Computed values

formula; system; functional; mean electron mass [electron masses]; experiment
cotunnite-type cadmium fluoride; constrained to the CaF2 lattice; GGA-PBEsol; 0.32; unstrained CdF2 (Fm-3m): electron mass = 0.4 m_e